formula & space group & case & method & remark & result \\
\hline
tetragonal TiPt$_{6}$Pd & P4/mmm & at 5 GPa & DFT-PBEsol & - & near-Fermi-level density of states (DOS, window half-width ≈ 0.2 eV) 0.890 states/eV per atom \\
rhombohedral GaAl$_{3}$As$_{3}$Bi & R3m & - & DFT-PBEsol & - & mean atomic volume 24.8 Å3/atom \\
orthorhombic In$_{5}$Sb$_{3}$Te$_{3}$ & Pmm2 & - & DFT-PBEsol & - & calculated band-gap energy 0.00 eV \\
tetragonal K$_{2}$MgGeSe$_{4}$ & I-42m & (110) plane strained biaxially by +3.6%, remaining dimensions unchanged & DFT (r2SCAN) & - & static k value 8.7 \\
1:2 ordered perovskite barium calcium tantalate & - & - & HSE06+BSE & - & E$_{b}$ (lowest direct exciton) 0.658 eV; BSE refractive index at 589 nm 2.186 \\
hexagonal Pt$_{2}$B & P6$_{3}$/mmc & - & r2SCAN+SOC & - & mean atomic volume 12.8 Å3/atom \\
orthorhombic Rb$_{2}$PdOSe & Imm2 & shear strain of +1.8% between the [010] and [001] directions & RS-DDH & - & calculated band-gap energy 2.64 eV \\
orthorhombic WZnAl$_{2}$ & Fmmm & - & optB88-vdW & - & near-Fermi-level density of states (DOS, window half-width ≈ 0.4 eV) 0.106 states/eV per atom \\
hexagonal RbLuTe$_{2}$ & P6$_{3}$/mmc & - & DFT (r2SCAN) & - & mean atomic volume 36.4 Å3/atom \\
tetragonal LiAgAl$_{2}$S$_{4}$ & I-42m & - & DFT-PBEsol & - & heat of formation -1.01 eV atom⁻¹ \\
monoclinic ordered Ba$_{0.25}$Sr$_{0.75}$IBr & Pm & - & hybrid DFT (HSE06) & doubtful: it includes the strain energy of another functional's geometry & mixing energy relative to BaIBr and SrIBr in the Pnma structure 3.493 meV per atom \\
orthorhombic TiAgGa & Amm2 & - & DFT-PBEsol & - & bulk modulus K 128 GPa \\